Calculated properties

* ordered In0.375Ga0.5Al0.125Sb (Cm, No. 8), neutral Al_Sb center (site 7 of 8), supercell size: 48 atoms, reference: pure elements: BEEF-vdW (remark: doubtful: it includes the strain energy of another functional's geometry) formation energy 1.44 eV
* ScYLa2O6 (Pm, No. 6), neutral Va_O center (site 3 of 6), supercell size: 30 atoms, reference: pure elements: LAK (remark: doubtful: it includes the strain energy of another functional's geometry) formation energy 6.65 eV
* TaCr3Ag2S8 (R-3m, No. 166), neutral Va_Cr center, supercell size: 28 atoms, reference: pure elements: r2SCAN+rVV10 (remark: doubtful: it includes the strain energy of another functional's geometry) formation energy 4.63 eV
* ThCs2Br5I (I4mm, No. 107), neutral I_Br center (5-fold site), supercell size: 36 atoms, reference: pure elements: r2SCAN-L (remark: doubtful: it includes the strain energy of another functional's geometry) formation energy 0.52 eV
* ZnCo3Y2Ge4 (P-4m2, No. 115), neutral Va_Co center (5-fold site), supercell size: 30 atoms, reference: pure elements: r²SCAN formation energy 0.16 eV
* Pt2RbSe3 (R-3m, No. 166), neutral Va_Rb center, supercell size: 24 atoms, reference: pure elements: LDA (remark: doubtful: it includes the strain energy of another functional's geometry) formation energy 3.09 eV
* double perovskite ReLa2LiO6, neutral Va_Re center, supercell size: 40 atoms, reference: pure elements: PBEsol formation energy 1.46 eV
* Cd5B3O9F (Cm, No. 8), neutral Va_Cd center (next to 6 O), supercell size: 36 atoms, reference: pure elements: PBEsol formation energy 4.44 eV
* SnIn2Mg9 (P4/mmm, No. 123), neutral Va_In center, supercell size: 24 atoms, reference: pure elements: LDA formation energy 1.49 eV
* SnSi6 (Cm), neutral Si vacancy (site 1 of 12), 42-atom cell, Sn-rich: SevenNet-0 (machine-learned potential) (remark: doubtful: a label or description may not fit the structure that was computed) formation energy 0.22 eV
* Zn3HgCd2S6 (P3m1, No. 156), neutral Hg_Zn center (site 2 of 3), supercell size: 36 atoms, reference: pure elements: r2SCAN+D4 formation energy 1.44 eV
* Hg5CdSTe5 (Cm, No. 8), neutral Te_Hg center (site 5 of 5), supercell size: 36 atoms, reference: pure elements: r2SCAN+D3(BJ)-ATM (remark: doubtful: it includes the strain energy of another functional's geometry) formation energy 1.59 eV
* ordered Zr0.5Ti0.5I2, neutral Ti_Zr center in a sheet, supercell size: 36 atoms, reference: pure elements: r2SCAN+D3(BJ)-ATM (remark: doubtful: it includes the strain energy of another functional's geometry) formation energy 0.69 eV
* ordered TiPdAuIn0.5Al0.5 (P-4m2, No. 115), neutral Au_In center, supercell size: 32 atoms, reference: pure elements: AM05 (remark: doubtful: it includes the strain energy of another functional's geometry) formation energy 0.34 eV
* NbWMo2Se8 (Cm), neutral Se vacancy (site 2 of 8), 24-atom cell, from the pure elements: rVV10 formation energy 3.04 eV
* SnAlFe6 (P4/mmm, No. 123), neutral B_i center, supercell size: 32 atoms, reference: pure elements: PBEsol formation energy 0.27 eV
* NbPd6Sn (P4/mmm), neutral Nb vacancy, 32-atom cell, from the pure elements: PET-OMAD-S (machine-learned potential) formation energy 1.71 eV
* ordered Mg0.4Cd0.6S (Imm2, No. 44), neutral Va_Cd center (site 1 of 2), supercell size: 30 atoms, reference: pure elements: r2SCAN+D3(BJ) formation energy 4.82 eV
* ordered InTe0.4Se0.2S0.4 (C2/m, No. 12), neutral S_i center, supercell size: 30 atoms, reference: pure elements: BEEF-vdW (remark: doubtful: it includes the strain energy of another functional's geometry) formation energy 1.19 eV
* ordered Hf0.375Zr0.625N (P-1, No. 2), neutral Va_Zr center (site 2 of 3), supercell size: 32 atoms, reference: pure elements: vdW-DF2 (remark: doubtful: it includes the strain energy of another functional's geometry) formation energy 1.12 eV
* chalcopyrite ZnGeSb2 (I-42d), neutral Zn vacancy, 32-atom cell, from the pure elements: PET-MAD-S 1.6 (machine-learned potential) formation energy 1.45 eV
* AlFeMgO4 (Imma, No. 74), neutral Va_Mg center, supercell size: 28 atoms, reference: pure elements: HSE06 (remark: doubtful: it includes the strain energy of another functional's geometry) formation energy 9.67 eV
* ordered CdSe0.5Te0.5 (P3m1, No. 156), neutral H_i center, supercell size: 36 atoms, reference: pure elements: TM (remark: doubtful: it includes the strain energy of another functional's geometry) formation energy 1.65 eV
* AgAu2Pd4 (P1, No. 1), neutral H_i center, supercell size: 28 atoms, reference: pure elements: HSE06 (remark: doubtful: it includes the strain energy of another functional's geometry) formation energy -0.33 eV